[r2SCAN+U] Pu2FrCl7 [Cmmm, no. 65]: computed bandgap = 1.89 eV
[HSE] vivianite-type Co3(PO4)2·8H2O: computed bandgap = 4.24 eV
[HSE] C26H34Cl4NOPPd [P1, no. 1]: computed bandgap = 3.64 eV
[r²SCAN] Pd7Y [Fm-3m, no. 225]: computed bandgap = 0.00 eV